Calculated properties

Experiment gives TiB (Pnma) a Debye temperature of 662 K (calorimetric, traces of TiB2, low-temperature specific heat).
Q: What does HSE06 hybrid DFT give for FeB-type titanium monoboride?
A: The θ_D from the mean sound velocity is 1021 K.

Q: What does DFT (PBEsol) give for Mo2RuCo in P4/mmm?
A: The θ_D from the mean sound velocity is 476.6 K.

Q: What does optPBE-vdW give for CsSnSb in P63mc?
A: The θ_D from the mean sound velocity is 149.1 K.

Task: estimate the PET-OMat-S (machine-learned potential) result for C2Ge5Sn in #25.
Answer: θ_D from the mean sound velocity 392.0 K